crystal	space group	method	ΔH_mix relative to Mg2CuInSe4 (Cm) and Cd2CuInSe4 (Cm) [meV/atom]
CdCuInMgSe4	Cm, monoclinic	HSE12s	-0.268